| Crystal | Space group | Case | Theory | Remark | Result |
|---|---|---|---|---|---|
| Al2La | Fd-3m | Al on La's site paired with one La vacancy | PBEsol + transition-state theory with r2SCAN vibrations | the same calculation in r2SCAN missed its lab check on diffusion in compounds | lg D of the migrating defect, D in cm² s⁻¹, 300 °C -13.3 |
| CuCl2(001) surface | - | reaction Cu* + 2 Cl* + CH3CN(g) → Cu vacancy + CuCl2(CH3CN)(g) at a top Cu atom (originally bonded to 4 Cl), surface unit cell of 1.67 nm² | HSE06-D3(BJ)//r2SCAN+rVV10 | not checked against measurements; a lower magnetic state may exist; its electronic state is in doubt | overall reaction energy per removed atom 2.73 eV |
| HCN adsorbed on Co/Si-terminated CoSi(100) | - | - | RPBE//rev-vdW-DF2 | the same calculation in rev-vdW-DF2 missed its lab check | chemisorption or physisorption energy (negative if bound) -0.67 eV; ΔE_form with CH4, NH3 and H2 gases as the energy reference 2.53 eV |
| gas-phase dissociative electron attachment e⁻ + MgH(iPr) → MgH + iPr⁻ | - | - | PBE0-D3(BJ)//ωB97X-D3(BJ) | not checked against measurements | reaction threshold energy from thermochemistry at 0 K 2.37 eV |
| *CH3CH2CH2 → *CH3CHCH2 + *H over Cu(111) | - | - | harmonic transition-state theory on r2SCAN+rVV10//rev-vdW-DF2 | the same calculation in rev-vdW-DF2 missed its lab check on barriers | log10(k1/s⁻¹), forward step, T = 200 °C 7.8; log10(k1/s⁻¹), forward step, T = 300 °C 8.6; log10(k1/s⁻¹), forward step, T = 400 °C 9.2; log10(k_rev/s⁻¹) at 300 °C, per site at unit coverages 7.2 |
| NH2/NH-terminated amorphous Si3N4 (4.3 NH2/nm², 4.3 NH/nm²) | - | RuO4 adsorbed on a full inhibitor layer of butyltrihydroxysilane (bound by Si(nBu)(OH)3 + NH2* → SiC4H11O3* + NH3; 3.4 per nm²), surface cell area 1.16 nm², p = 10 Pa | transition-state theory on HSE06-D3(BJ)//r2SCAN+rVV10 | not checked against measurements; one patch of a glass that a learned potential made; the slab has a lower form; with estimated vibrations | log10 of the equilibrium fractional coverage by the intact molecule at 250 °C, ignoring reactions -8.3 |
| gas-phase reaction CH3CH2SH + SiCl(OSiH3)3 → HCl + Si(OSiH3)3(SCH2CH3) | - | second reactant: a molecular model of a chloride; surface modeled: silica | PW6B95-D3(BJ)//ωB97X-D3(BJ) | not checked against measurements | ΔHr(T = 298 K) 36.6 kJ/mol |
| CH3C(CH2)OH adsorbed on Ru(10-15) | - | - | rev-vdW-DF2 | - | d_min(C–Ru), adsorbate C to surface Ru 2.16 Å; d_min(O–Ru), adsorbate O to surface Ru 2.24 Å; longest C-C bond length in the adsorbate 1.50 Å; C–O bond length in the adsorbate 1.45 Å |
| free-standing HfO2 slab (parent phase: polar orthorhombic Pca21, orientation: (001), cation layers: 12) | - | polar axis ∥ c, H2O adsorbed on both sides (2 per side per 26 Å² cell), the positive side losing 1 H⁺ per cell to the negative side | PBEsol on r2SCAN+rVV10 geometries | not checked against measurements; sensitive to the arrangement of H | E_vac at the face with positive polarisation charge referenced to E_vac at the face with negative polarisation charge 1.16 eV |
| second intermediate in the aqueous cleavage of the Hf-O bond of Hf(OH)3-OSi(OH)3 (a cluster model of a silicate of Hf) by H3PO4 | - | 3 further explicit waters, etchant at 1 mol/L, a path on which the metal first binds the new group; at this point: with the bond whole and a new group other than water on the metal | ωB97M-V/SMD//B3LYP-D4 | - | Hf-O Wiberg bond order (bond to the leaving group) 0.31; intrinsic atomic orbital (IAO) charge on the Hf center 1.75 e; leaving O atom charge (IAO) -0.87 e |
| gas-phase TaCl3(OH) fragmentation yielding TaCl3 and OH | - | - | r2SCAN-D4//ωB97X-D3(BJ) | not checked against measurements; a ground state's spin is unsure | energy required to break the bond at T = 0 K 4.88 eV |
| an O vacancy near the interface of amorphous HfO2 on amorphous InGa3Zn2O8 | - | 5.0 Å into the amorphous InGa3Zn2O8 from interface 2, at a site bonded to 2 Ga + 1 In | r2SCAN | one site in one model; one charge is only metastable; a nearby site is lower; a lower state of another sort isn't counted; includes a wider rearrangement of the stack; not converged with the cell's size; a lower structure may be missing; the same calculation in HSE06 missed its lab check | (+2/+1) charge transition level above the VBM of amorphous InGa3Zn2O8 3.04 eV |
| bilayer of α-In2Se3 (fourfold side down) in AbBcA BcCaB stacking | - | anion positions in capital letters, lowest atomic plane first | r2SCAN+rVV10 | not checked against measurements; rough, as the gap is nearly or fully closed; a layer's own planes slip at some shifts, so it may keep its form only by symmetry | valence-band maximum (VBM) aligned to the vacuum above the slab (at a fraction 0.30 of the Γ→M line) -6.704 eV; fraction of the VBM probability density in layer 1 from the bottom 0.00 %; fraction of the VBM probability density in layer 2 from the bottom 100 %; conduction band edge at Γ with respect to the vacuum level above the slab -6.635 eV; contribution of layer 1 from the bottom to the conduction band minimum 92 %; contribution of layer 2 from the bottom to the conduction band minimum 8 % |
| Si-I | - | Ti_i, charge +1, spin 3/2, about Td symmetry, nucleus: Si with 4 Si at 2.35 to 2.36 Å, 5.95 Å from the atom with the most spin, mean of 12 alike | r2SCAN on HSE06 geometries | - | net unpaired spin inside the atomic Voronoi polyhedron 0.005 electrons |
| amorphous phase of In-Ga-Zn-O with 1:3:6 cation stoichiometry | - | Ga atom (neighbours O at 1.79, 1.84 and 1.87 Å; nearest metal Ga at 2.62 Å; 2.55 Å from the defect) with the most spin in its sphere at an O vacancy (charge +1; the missing O was bonded to 1 Ga and 3 Zn; nearest metals Zn at 2.1 Å, Zn at 2.2 Å, Zn at 2.5 Å, Ga at 2.5 Å and Ga at 3.1 Å) | LAK on r2SCAN geometries | a learned potential made the glass; this form is never the stable one in HSE06 | Ns↑ − Ns↓ in the atom's PAW sphere 0.055 electrons; p-projected spin density integrated over the atomic PAW sphere 0.103 electrons; net spin of d character in the atom's projector augmented-wave sphere 0.019 electrons |
| substitutional nitrogen impurity (N_O) in low-density (5.24 g cm⁻³) amorphous InGaZnO4 | - | O site originally coordinated by two Ga (1.81, 1.85 Å) and one Zn (2.01 Å), Fermi level at the CBM, referenced to ½N2 and ½O2 | HISS | a learned potential made the glass; not checked against measurements, and a related check on crystals missed; one site in one model; may include the glass's own relaxation; includes a lasting rearrangement of the glass | E^f (q = -1) 3.89 eV |